formula & symmetry & theory & calculated smallest direct gap [eV] & calculated band gap in the presence of spin-orbit coupling [eV] & expt. \\
\hline
paraelectric strontium bismuth tantalum oxide & I4/mmm, No. 139 & HSE06 hybrid DFT & 4.18 & 3.29 & SrBi2Ta2O9 (Cmc21): band gap 3.94 eV (photoconductivity) \\